r²SCAN gives S on N's site next to a vacancy of Ga in wurtzite GaN (P63mc) (charge -2, Cs symmetry, local vibrational mode: the 3rd highest of 4, in a phonon gap) a kinetic energy distribution (KED) fraction for the S atom in the defect of 0.32, a fraction of the mode's kinetic energy on a nearby N atom (larger contribution of 2 such atoms) of 0.14, a greater of the fractional contributions to the mode kinetic energy from the 2 Ga neighbours 2.24 Å away from the S of the defect of 0.08, a squared amplitude of the normalized mass-weighted eigenvector on a nearby N atom (smaller value of 2 such atoms) of 0.07, a fraction of the mode's kinetic energy on a nearby Ga atom of 0.06 and a lower of the kinetic energy distribution (KED) fractions for the 2 gallium atoms 2.24 Å from the defect's sulfur of 0.04.